GePb2 (space group P3m1) by GGA-PBEsol → lowest ω_opt(Γ) (< 0 if imaginary) 12.93 cm⁻¹
Mg2Ga2O5 (space group R3m) by GGA-PBEsol → bulk modulus B 159 GPa
CuScSe2 (space group I-42d) by SG4 → lowest ω_opt(Γ) (< 0 if imaginary) 28.22 cm⁻¹
NbW2MoC4 (space group Cmm2) by r2SCAN meta-GGA → V/N 10.7 Å³/atom
PtBiTe (space group Pmn21), +2.4% axial strain in the [001] direction by r2SCAN meta-GGA (remark: without LO-TO splitting) → highest phonon wavenumber at q = 0 (without LO–TO splitting) 152 cm⁻¹
CsBiSTe (space group R3m) by r2SCAN meta-GGA (remark: doubtful) → hole effective mass (harmonic mean over directions) 0.702 m₀
TaRu2Ag (space group I-4m2) by MACE-MPA-0 (machine-learned potential) → enthalpy of formation 0.16 eV/atom
CdAlAsO (space group Pca21) by DFT-LDA → hole effective mass (harmonic mean over directions) 0.549 m₀
RhPt3 (space group Pm-3m) by WC → density of states within about 0.2 eV of the Fermi energy 1.837 states/eV per atom
RhNiP (space group F-43m) by PET-OMat-S (machine-learned potential) → arithmetic mean of the Voigt and Reuss shear moduli 62.12 GPa, E_VRH 169.4 GPa, stiffness matrix element C11 307.4 GPa, stiffness matrix element C12 157.2 GPa, stiffness matrix element C44 54.71 GPa, VRH Poisson's ratio 0.364
Cu2Co2PtNi (space group P4/mmm) by OFR2 → net spin moment 0.70 μ_B/atom
Ir5Ru3 (space group P4/mmm) by GGA-PBEsol → V/N 13.8 Å³/atom